DFT results

Ru(PhEt)(chd) adsorbed on Ru(10-15), PhEt: ethylbenzene, chd: 1,3-cyclohexadiene by optB88-vdW//rev-vdW-DF2 (remark: the same calculation in rev-vdW-DF2 missed its lab check; a bond is so stretched that an adsorbate may be little more than its pieces; some starts fell apart, so it may be short-lived) → adsorbate binding energy (negative = attractive) -5.38 eV, reaction energy of formation from solid ruthenium, gaseous CH₄ and gaseous H₂ 9.43 eV
amorphous multicomponent oxide with In, Ga and Zn cations in a mole ratio of 1:3:2, Ga atom (bonded to 4 O; 2.97 Å from the defect) at interstitial H (charge +1; as a hydroxyl; nearest metals Zn at 2.5 Å, In at 2.5 Å, Ga at 2.5 Å, Zn at 2.6 Å and In at 2.7 Å) by DFT-r2SCAN (remark: not checked against measurements; a learned potential made the glass; without the cell's charged background, about 0.2 eV higher per unit of positive charge; with the core hole its sign may differ) → initial-state ΔBE(Ga 1s) vs. the Ga mean in the defect-free film 0.16 eV, ΔE_B(Ga 1s, initial state) with respect to the same site in the defect-free cell 0.14 eV
Si, Ge-Si pair (Ge_Si–Siᵢ), charge -1, spin 1/2, about Cs symmetry, nucleus: Si with 4 Si at 2.34 to 2.36 Å, 5.05 Å from the atom with the most spin, mean of 2 alike by PBEsol on HSE06 geometries (remark: probably depends on the cell's size; sensitive to the k-mesh; the isotropic part lacks core polarization) → ²⁹Si a_iso -38.1 MHz, ²⁹Si anisotropic hyperfine parameter b (with A∥ = a + 2b) -0.32 MHz
Cu₂O(100) with bridging OH at an areal density of 5.6/nm², standing in for copper's native oxide, reaction O-[C3H9Si]* + HfCl4 → O-HfCl3* + [C3H9Si]Cl at a full inhibitor layer of (dimethylamino)trimethylsilane (bound by SiMe3(NMe2) + H* → SiC3H9* + C2H7N; 2.8 per nm²), surface cell area 1.43 nm², p = 10 Pa by transition-state theory on HSE06-D3(BJ)//r2SCAN+rVV10 (remark: not checked against measurements; other bonds change too; with estimated vibrations) → log10(net TOF / s⁻¹) at 150 °C, without competing reactions -25.1, log10(net TOF / s⁻¹) at 250 °C, without competing reactions -20.6, log10(net TOF / s⁻¹) at 350 °C, without competing reactions -17.6
reaction Ta(O)H₂(g) → TaH₂(g) + O(g) by PBE0-D3(BJ)//ωB97X-D3(BJ) (remark: not checked against measurements; a ground state's spin is unsure) → bond dissociation energy at 0 K 8.29 eV
tetragonal InBi (space group P4/nmm), r2SCAN-optimized geometry by DFT-HSE06 (remark: without dispersion, so weakly bound layers or chains may lie too far apart) → a-axis ρ₀λ figure of merit in the constant-mean-free-path approximation 31.7 ×10⁻¹⁶ Ω m², resistivity–mean free path product for transport along c, constant-λ approximation 44.5 ×10⁻¹⁶ Ω m², ρ×λ figure of merit (constant mean free path, from the isotropic average of the conductivity tensor) 35.1 ×10⁻¹⁶ Ω m²
short-circuited Pd(001)/KNbO₃(001)/Pd(001) capacitor with a tetragonal P4mm film, 17 cation planes thick, ending in NbO2, fcc Pd strained to fit the film, abrupt single-domain model by spin-polarized r2SCAN+rVV10 on geometries relaxed without spin (remark: the same calculation in HSE06 missed its lab check; sensitive to the k-mesh; carriers spilled into the film in r2SCAN+rVV10, so barriers and fields reflect a pinned band edge, not the interface) → electron SBH at the interface on the tail side of the polarization vector -0.09 eV, n-type SBH (polarization into the interface) -0.42 eV, hole barrier height for polarization directed away from the interface 2.07 eV, E_F − E_V at the interface that the polarisation points towards 2.40 eV
4H-SiC (space group P63mc), Na on C's site, 4H polytype, hexagonal (h) C site, charge +3, Na relaxed off the site, like an interstitial beside a vacancy, no free-carrier scattering, 1e20 defects/cm³ by r2SCAN + T-matrix and Boltzmann transport (remark: this method missed its lab check on dopants that give free carriers; the defect's scattering is probably a little low) → mean defect scattering rate of 2 THz phonons 2.3 ns⁻¹, mean defect scattering rate of 3 THz phonons 100 ns⁻¹, mean defect scattering rate of 4 THz phonons 230 ns⁻¹, mean defect scattering rate of 6 THz phonons 56 ns⁻¹, mean defect scattering rate of 8 THz phonons 170 ns⁻¹, mean defect scattering rate of 12 THz phonons 170 ns⁻¹
ZB GaN containing 8.33% lithium and 8.33% niobium (cation basis), zero pressure, one Ga₄₀Li₄Nb₄N₄₈ SQS by DFT-PBEsol (remark: not checked against measurements) → relative energy with respect to the wurtzite phase -19.9 meV per formula unit
gaseous APTES, name: (3-aminopropyl)triethoxysilane by ωB97X-D3(BJ) → bond length r(C-Si) 1.853 angstrom, bond length r(Si-O) 1.637 angstrom, bond length r(C-O) 1.426 angstrom
3-layer stack of WSi2N4 in AbBcBbA CaAbAaC AbBcBbA stacking, bottom-up stacking notation, uppercase anions by HSE06-D3(BJ) on r2SCAN+rVV10 geometries (remark: not checked against measurements) → electrostatic potential of the top vacuum region relative to the bottom one 0.0 mV, 2D polarization P_z (+z upward, normal to the layers) 0.000 pC/m
gas-phase oxidative-addition pathway from Pt(PF₃)₃ + Si₂H₆ to Pt(SiH₃)₂(PF₃)₃ by PBE0-D3(BJ)//ωB97X-D3(BJ) (remark: the same calculation in ωB97M-V missed its lab check on activation energies) → Δ‡H at 298 K (singlet PES, referenced to separated reactants) 7.4 kJ/mol
a-SiO₂ (4.1 OH nm⁻²) with adsorbed Mo(CO)₅ formed from Mo(CO)₆ by release of CO, reaction Mo(CO)5* + H2 → Mo(CO)4(H2)* + CO, surface cell area 1.45 nm², p = 10 Pa by transition-state theory on rev-vdW-DF2//r2SCAN+rVV10 (remark: not checked against measurements; a higher saddle may lie on the way; an unconfirmed saddle; from a constrained structure, not a true saddle; one patch of a glass that a learned potential made; the slab has a lower form) → log10(net TOF / s⁻¹) at 150 °C, without competing reactions -10.1, log10(net TOF / s⁻¹) at 250 °C, without competing reactions -7.5, log10(net TOF / s⁻¹) at 350 °C, without competing reactions -5.7, log10(net TOF / s⁻¹) at 450 °C, without competing reactions -4.3
Mo(NH₂) + F⁻ channel of DEA to gaseous MoF(NH₂) by r2SCAN-D4//ωB97X-D3(BJ) (remark: not checked against measurements; a structure keeps a stray imaginary mode) → thermochemical threshold at 0 K 2.31 eV
amorphous multicomponent oxide with In, Ga and Zn cations in a mole ratio of 2:2:1, O atom (bonded to 1 In, 1 Ga and 1 Zn at 1.86 to 2.11 Å), pristine, quenched model 2 by r2SCAN with semicore states (remark: such values missed their lab check; a learned potential made the glass) → C_Q (e²qQ/h) of ¹⁷O 4.81 MHz
bare (10-10) facet of hexagonal wurtzite ZnO, Hf atom (in Cl3Hf; bonded to 3 Cl, and to 2 O of the surface) of the adsorbed product of the step HfCl4 → HfCl3* + Cl*, coverage = 0.75/nm2 by r2SCAN+rVV10 (remark: the product may have lower forms) → shortest Hf–Cl bond 2.33 angstrom, longest Hf–Cl bond length 2.51 angstrom, minimum Hf–O bond distance to the substrate 2.00 angstrom, d_max(Hf–O_surf) 2.02 angstrom, height above the topmost non-hydrogen atom of the adsorbate-free surface 1.3 angstrom